First-principles data

alpha-quartz SiO2 in P3221, F on O's site next to Hf on Si's site, in its lowest form at each charge by DFT-r2SCAN (remark: not checked against measurements) -> (+/-) defect level above the top of the valence band 4.33 eV, pressure coefficient of the (+1/-1) transition level relative to the valence band maximum 65 meV/GPa, linear pressure coefficient of E_CBM − ε(+1/-1) 28 meV/GPa